r2SCAN predicts that the recoil ejection of SiF(NH2)2 from the surface of reconstructed NH2- and NH-terminated amorphous Si3N4 surface with 5.2 HF/nm² added (T = 0 K, supercell area 1.16 nm², outward normal recoil of the whole SiF(NH2)2 species, with its Si atom 1.87 Å deeper than the topmost atom and 1 Si–N bond to the surface) (remark: a learned potential made the glass) has a pre-kick Si-N surface-attachment bond length of 1.72 Å, a pre-kick mean Si-N bond length in the group of 1.69 Å, a d_Si–F (intragroup, before kick) of 1.62 Å, a pre-kick mean N-H bond length in the group of 1.01 Å, a summed Bader atomic charges of the moiety before the momentum kick of 0.77 e and a Bader effective charge of the struck silicon atom before momentum transfer of 3.13 e.